## dissociative electron attachment to gas-phase SnBr producing Sn⁻ and Br
ωB97M-V//ωB97X-D3(BJ) results
remark: not checked against measurements
0 K thermochemical threshold energy: 2.17 eV